Simulation summary

| Formula | Symmetry | System | Theory | Distance between Au and its 6 nearest Ge neighbours [Å] |
|---|---|---|---|---|
| diamond-cubic germanium | Fd-3m | point defect Au$_{i}$, net charge +1 e | PBEsol | 2.55 |